compound  space group  theory  remark  energy relative to the composition-weighted average of Sb3GaSe4Te2 and Sb3GaS4Te2 in their Cm forms [meV/atom]
Sb3GaSe2S2Te2  Cm  rev-vdW-DF2  doubtful: the cell and its end members may not have kept one structure  15.01